{"formula": "self-trapped holes (a peroxide at charge +2) in amorphous InGaZnO4 (cooled at 3 K/ps)", "case": "on atoms within a few Å of an O site at the top of the valence band, originally bonded to Ga at 1.86 Å, Zn at 2.01 Å, Ga at 2.08 Å, Zn at 2.16 Å", "xc": "DD-PBE0", "remark": "a learned potential made the glass; not checked against measurements, and a related check on crystals missed; one site in one model", "(+2/0) level's depth below the conduction band minimum [eV]": 1.95, "(+2/0) level relative to the valence band maximum [eV]": 1.56}
{"formula": "N on O's site in amorphous Ga-Zn oxide (Ga:Zn = 1:1)", "case": "at an O site originally bonded to Ga at 1.85 Å, Ga at 1.89 Å, Zn at 1.97 Å", "xc": "HISS", "remark": "a learned potential made the glass; not checked against measurements, and a related check on crystals missed; one site in one model; includes a lasting rearrangement of the glass", "(+1/-1) level's depth below the conduction band minimum [eV]": 2.02, "(+1/-1) level relative to the valence band maximum [eV]": 1.74}